| formula | symmetry | system | theory | remark | isotropic ⁷³Ge hyperfine constant [MHz] | anisotropic ⁷³Ge hyperfine coupling constant b (A∥ = a + 2b) [MHz] |
|---|---|---|---|---|---|---|
| diamond-cubic germanium | Fd-3m | (Bi_Ge + Va_Ge) complex, at the measured lattice, charge -2, spin 1/2, about Cs symmetry, nucleus: Ge with 4 Ge at 2.46 to 2.52 Å, 2.52 Å from the atom with the most spin, mean of 2 alike | r²SCAN on HSE06 geometries | probably depends on the cell's size; sensitive to the k-mesh; the isotropic part lacks core polarization | -17.0 | -2.87 |
| diamond (carbon) | - | (Ge_C + Va_C) complex, charge -1, spin 1/2, about C2h symmetry, nucleus: Ge with 6 C at 2.00 to 2.02 Å, part of the defect, 2.02 Å from the atom with the most spin | HSE06 | the isotropic part lacks core polarization | 51.0 | -1.02 |
| alpha-quartz germanium(IV) oxide | P3121 | (Al_Ge + P_Ge) complex, charge +1, spin 1/2, about C1 symmetry, nucleus: Ge with 4 O at 1.72 to 1.83 Å, 1.83 Å from the atom with the most spin | PBEsol on HSE06 geometries | HSE06, which gave the structure, may spread the hole too far; the isotropic part lacks core polarization | 10.7 | 0.25 |
| α-Al2O3 | R-3c | Cl on O's site next to Ge on Al's site, charge -1, spin 1/2, about C1 symmetry, nucleus: Ge with 3 O at 2.01 to 2.10 Å and 1 Cl at 2.65 Å, part of the defect and with the most spin | PBEsol on HSE06 geometries | the isotropic part lacks core polarization | -9.11 | -40.3 |
| zinc-blende SiGe | F-43m | Se on Si's site, an ordered alloy, charge +1, spin 1/2, about Td symmetry, nucleus: Ge with 4 Si at 2.40 Å, 6.6 Å from the atom with the most spin, mean of 12 alike | DD-PBE0 on HSE06 geometries | the isotropic part lacks core polarization | -2.85 | 0.00 |